[PET-MAD-S 1.6 (machine-learned potential)] Al3BP3Sb in Amm2: bulk modulus = 83 GPa